First-principles data

crystal, space group, system, method, remark, result
(100)-oriented K2O4PTl surface, Imm2, 11.3-Å-thick slab, r2SCAN, -, IP 4.95 eV
LaYIn6, P4/mmm, "Tl substituting for In (next to 8 In, 2 La and 2 Y), 1 in 24", r2SCAN, -, mean density of states in a window of roughly ±0.4 eV centred on EF 0.435 states/eV per atom
(10-11)-oriented FeNi6 surface, R-3, 4.1-Å-thick slab, HSE06, doubtful, work function Φ 4.12 eV
K2Te3, Pnma, "S_Te (6-fold site), 1/24 substitution", PBEsol, -, substitutional energy 0.15 eV
ordered PtNi2Al2.75Ga0.25, I4/mmm, -, WC, -, mean density of states in a window of roughly ±0.4 eV centred on EF 0.405 states/eV per atom
Ga3Ge2IrScY2, Amm2, -, r2SCAN, -, compression modulus 103 GPa
SrHfSb2, R-3m, -, r2SCAN, -, E_f -0.92 eV atom⁻¹
Ga5N6Sc, P3m1, -, r2SCAN, -, computed widest gap in the density of states around EF 2.424 eV; computed energy gap between occupied and unoccupied states 2.424 eV
LaNiRhSn2, P4/nmm, "Rh_Ni (q = 0), 30 atoms/cell", r2SCAN, -, average outward relaxation of the first-neighbor shell around the defect 0.061 Å; maximum host-atom displacement Δr_max 0.086 Å
PbSe2Sn, Pmc2_1, -, rev-vdW-DF2, -, atomic volume 28.0 Å³ per atom
(110)-oriented AgBaBiSr surface, F-43m, 8.6-Å-thick slab, GAM, doubtful: it includes the strain energy of another functional's geometry, surface energy per unit area 0.38 J/m^2
(100)-oriented AuLaPtSi2 surface, P4/nmm, 12.9-Å-thick slab, r2SCAN+SOC, -, work function Φ 4.14 eV